Calculations on a cubic Fe (100)/cubic ZrRh3 (100) stack with r2SCAN+rVV10 yield a work of separation W_sep of 5.81 J/m2, a minimum distance across the interface d_min of 2.51 angstrom and a contact potential V_c of -0.87 eV.
Calculations on Al0.5625Ga0.4375N/Al0.375Ga0.625N on GaN(0001) with HSE06+SOC (remark: this method failed a lab check: barrier for holes) yield a valence band offset of Al0.5625Ga0.4375N with respect to Al0.375Ga0.625N of -0.127 eV.